First-principles data

Q: What does rev-vdW-DF2 give for SiBr4 (C2/c)?
A: The mean electron mass is 0.62 m_e.

Q: What does SevenNet-l3i5 (machine-learned potential) give for Cu2Ca3O5 (Immm)?
A: The volume is 12.5 Å³/atom.